tantalum trisulfide (space group C2/m), crystal structure from r²SCAN, cell edges b, c, a in order of increasing length; HSE06 + Boltzmann transport with a constant mean free path (remark: the same calculation in r2SCAN missed its lab check; without dispersion, so weakly bound layers or chains may lie too far apart; the mean Hall coefficient's sign depends on the scattering that is assumed; may not be converged; so anisotropic that a polycrystal's value can lie far from the mean; numerically unsure, as it hardly conducts in one direction); ordinary weak-field Hall coefficient at 295 K (negative if electron-like) (averaged over directions) 9.43 ×10⁻¹⁰ m³/C